Simulation summary

r2SCAN meta-GGA gives the O-doped Σ11(332)[1-10] symmetric tilt grain boundary in bcc Mo (GB solute coverage = 1.07 atoms nm⁻²) (remark: this method missed its lab check) a segregation energy at the most stable site, relative to the most stable site in bulk Mo (negative = bound) of -2.60 eV.